Computed values

gaseous InMe3(thf)⁻, doublet, in loosely held pieces, anion of: trimethyl(tetrahydrofuran)indium by ωB97X-D3(BJ) (remark: the ion is at best metastable) → minimum interatomic separation between In and C 2.236 Å, In–O interatomic distance 5.681 Å
bare Mo(110), C atom (bonded to H, 2 C and Mg; one of 2 alike) of intact adsorbed MgCp2, coverage 0.89 per nm² by RPBE ΔSCF on r²SCAN+rVV10 geometries (remark: its lab check passed, but had no case like this; partly dissociated, with a bond stretched by over 18%) → Fermi-referenced C 1s XPS binding energy calibrated to a single measured peak 284.22 eV
α-cristobalite SiO2(101) with 4.9 single silanols per nm², band of the rock of NH2 bonded to Hf (one mode per cell) at the reacting site after the step O-HfCl3* + NH3 → O-HfCl2(NH2)* + HCl (earlier: HfCl4 binds at O-H and loses Cl as HCl), 1.6 nm² cell by r²SCAN+rVV10 (remark: not checked against measurements; the product may have lower forms) → IR intensity per cell from the dynamic dipole normal to the surface 0.6 km/mol
gas-phase dissociative ionization e⁻ + Zn(iPr) → Zn + iPr⁺ + 2 e⁻ by B2GP-PLYP-D3(BJ)//ωB97X-D3(BJ) (remark: not checked against measurements) → thermodynamic threshold energy at 0 K 7.64 eV
Si0.5Ge0.5(100)-(2×1), with one F on each dimer atom, etch step (*Si)2GeF2 → the surface without it + GeF2(g) (GeF2 leaving; once the site has reacted with 1 F2), at a site where one Ge atom starts bonded to F at 1.72, F at 1.77, Si at 2.39, Si at 2.40 Å, 1.22 nm² cell by RPBE//r²SCAN+rVV10 (remark: r2SCAN+rVV10 missed its lab check on desorption; one random arrangement of the alloy) → ΔE_rxn including desorption of the products 1.06 eV, ΔE_des of the gaseous product 0.07 eV
one Rh atom on free-standing monolayer h-BN with a four-atom hole (one N and its three neighbours) whose 6 rim atoms each carry one H by rev-vdW-DF2 on r²SCAN+rVV10 geometries (remark: the same calculation in r2SCAN+rVV10 missed its lab check) → maximum binding energy over all sites, relative to the free atom (positive = bound) 1.55 eV, energy of the transition state for crossing the sheet, with the free atom as zero -1.10 eV, lowest-energy-site energy with respect to an adatom on the pristine monolayer -0.22 eV, energy at the through-sheet saddle point with respect to an adatom on the defect-free sheet 0.23 eV
Si, substitutional Ni, charge -2, spin 1, about C3v symmetry, nucleus: Ni with 4 Si at 2.25 to 2.26 Å, part of the defect and with the most spin by HSE06 → net unpaired spin inside the atomic Voronoi polyhedron 1.092 electrons, l = 0 projected spin population in the atom's PAW sphere 0.004 electrons, integrated p spin density inside the atomic PAW sphere 0.059 electrons, d-projected spin magnetization within the atom's PAW sphere 0.857 electrons
NiI₂* → NiI* + I* step on the Ni-terminated δ-Ni₂Si(100) slab (axes b < a < c) by RPBE//rev-vdW-DF2 (remark: this method puts whole depositions too far uphill) → ΔE_rxn (species adsorbed separately) -0.30 eV
the gas-phase dissociative ionization e⁻ + InH2(OH2) → InH(OH2)⁺ + H + 2 e⁻ by ωB97M-V//ωB97X-D3(BJ) (remark: not checked against measurements) → thermodynamic threshold energy at 0 K 8.75 eV
unsupported (011) nanosheet comprising 8 cationic layers of m-Hf₀.₅Zr₀.₅O₂ (P21/c), Hf and Zr in alternate planes, with 3 H2O taken up on each face per 38 Å² cell by r²SCAN+rVV10 (remark: this method missed its lab check) → surface energy per unit area (mean of both faces, relative to the crystal and free H2O at 0 K) -0.2 J m-2, E_ads per H₂O on the clean slab (negative if exothermic) -1.623 eV
CH₃CH₂CH₂ on the Al/Ir-terminated (110) surface of IrAl by rev-vdW-DF2 (remark: this method missed its lab check) → ΔE_form (ref. CH₄(g) and H₂(g)) 1.54 eV
amorphous SiO2 on monolayer MoS2, Si atom (bonded to 4 O at 1.54 to 1.67 Å; 1.5 Å from the defect's centre; 2.0 Å into the amorphous SiO2 from the interface) at an O dangling bond (backed by one Si) (charge -1; 0.7 Å into the amorphous SiO2 from the interface) in a stack by HSE06 ΔSCF on HSE06+D3(BJ) geometries (remark: atoms' shifts narrowly missed their lab check; one small model of the interface; the frozen core made Si's shifts 12% too large in test molecules) → ΔEB(Si 2p) referenced to the average line position inside the a-SiO₂ layer without the defect -2.87 eV
isolated neutral Xe–Au atom pair, lowest electronic state found, positive if the Au end is positive by scalar-relativistic r²SCAN → dipole moment at a separation of 1.5 Å -2.10 D, dipole moment at a separation of 1.6 Å -2.15 D, dipole moment at a separation of 1.8 Å -2.37 D, dipole moment at a separation of 2 Å -2.61 D, dipole moment at a separation of 2.2 Å -2.73 D, dipole moment at a separation of 2.4 Å -2.67 D
reaction of adsorbed cyclo[C(CHCH)CHCHCHCH] with adsorbed O to adsorbed cyclo[C(CHC)CHCHCHCH] and OH on Ru(101̄1) by harmonic transition-state theory on r²SCAN+rVV10//rev-vdW-DF2 (remark: the same calculation in rev-vdW-DF2 missed its lab check on barriers) → lg(kf/s⁻¹) at 200 °C, site-normalised, unit coverages -0.8, lg(kf/s⁻¹) at 300 °C, site-normalised, unit coverages 1.6, lg(kf/s⁻¹) at 400 °C, site-normalised, unit coverages 3.4, log10 of the reverse rate coefficient in s⁻¹ per surface site at 300 °C, for unit coverages of the reacting species 2.4
dissociation of Pt(CO)₂(PF₃)⁺ into Pt(CO)₂⁺ and PF₃ in the gas phase by ωB97M-V//ωB97X-D3(BJ) (remark: not checked against measurements; far from the other functionals) → ΔE_diss(0 K) 1.44 eV
As on Sn's site in free-standing monolayer 1T-SnS2 by HSE06 (remark: a lower bound, as the guest's own compounds aren't counted; not checked against measurements) → zero-charge defect formation energy, tin-rich growth conditions, solid As as reference phase 2.00 eV, zero-charge defect formation energy, sulfur-rich growth conditions, solid As as reference phase 0.64 eV